DFT results

At the PBE0 level, Nb2SnC MAX phase in P63/mmc shows a compression modulus of 185 GPa. As measured, it has a bulk modulus of 180 GPa (MAX phase).

According to LAK, K2Hg(CN)4 in Fd-3m has a compression modulus of 22 GPa.

At the vdW-DF-cx level, antifluorite beryllium carbide shows a compression modulus of 197 GPa.

At the r²SCAN0 level, chalcopyrite cadmium germanium arsenide shows a compression modulus of 68 GPa. When it is measured, the bulk modulus is 69.7 GPa.

At the SCAN level, alpha-beryllium oxide shows a compression modulus of 228 GPa. As measured, BeO (P63mc) has a bulk modulus of 224.4 GPa (ground-state structure, not zinc-blende).

At the revPBE+D3 level, rutile (titanium dioxide) shows a compression modulus of 219 GPa. Experimentally, it has a bulk modulus of 213.6 GPa (rutile, single crystal, 298 K, isothermal, ultrasonic).

According to SCAN, cubic hafnium(IV) nitride in I-43d, no. 220 has a compression modulus of 237 GPa. Measurements on it find a bulk modulus of 227 GPa (cubic (c-Hf3N4)).

At the HSE06 hybrid DFT level, CsMnBr3 (cesium manganese bromide) in P63/mmc, no. 194 shows a compression modulus of 12 GPa.